CsCl-type NiAl: theory against experiment

Density
- calculated, DFT-PBE: 5.876 g/cm³
- calculated, DFT-PBEsol: 6.066 g/cm³
- calculated, DFT (LDA): 6.229 g/cm³
- calculated, revTPSS: 6.08 g/cm³
- calculated, DFT-r2SCAN: 6.063 g/cm³
- measured: 5.9 g/cm³ (298 K)

Band gap
- calculated, revTPSS: 0.00 eV
- calculated, revPBE: 0.00 eV
- calculated, vdW-DF-C09: 0.00 eV
- calculated, DFT-HSE06: 0.00 eV
- calculated, AM05+SOC: 0.00 eV
- calculated, DFT-PBEsol: 0.00 eV
- calculated, DFT (LDA): 0.00 eV
- calculated, vdW-DF: 0.00 eV
- calculated, PBEsol+DMFT: 0.00 eV
- calculated, DFT-r2SCAN: 0.00 eV
- calculated, DFT-PBE: 0.00 eV
- calculated, PBE+SOC: 0.00 eV
- calculated, LAK: 0.00 eV
- calculated, r2SCAN-L: 0.00 eV
- measured: 0 eV (CsCl structure, metallic, no gap)

Thermal expansion at 300 K
- calculated, DFT-PBE: 12.82 10⁻⁶/K
- calculated, fully quasi-harmonic phonons in HSE06 (with r2SCAN's k-mesh correction): 13.1 10⁻⁶/K
- calculated, PBEsol, quasi-harmonic to first order: 12.1 10⁻⁶/K
- calculated, PET-OMAD-S (machine-learned potential): 14.06 10⁻⁶/K
- calculated, DFT (LDA): 11.48 10⁻⁶/K
- calculated, r2SCAN, quasi-harmonic to first order: 11.4 10⁻⁶/K
- calculated, DFT-r2SCAN: 12 10⁻⁶/K
- calculated, DFT-PBEsol: 11.76 10⁻⁶/K
- calculated, first-order quasi-harmonic phonons in HSE06 (with r2SCAN's k-mesh correction): 12.3 10⁻⁶/K
- measured: 15.1 10⁻⁶/K (B2 (CsCl type))
- measured: 15.3 10⁻⁶/K (mean up to 1000 C)
- measured: 14.5 10⁻⁶/K (mean up to 600 C)
- measured: 15 10⁻⁶/K